DFT results

| compound | symmetry | theory | remark | energy of mixing from CdV2O6 and CdNb2O6 in the Amm2 structure [meV/atom] |
|---|---|---|---|---|
| CdNbVO6 | Amm2, No. 38 | SG4 | doubtful: the cell and its end members may not have kept one structure | -1.802 |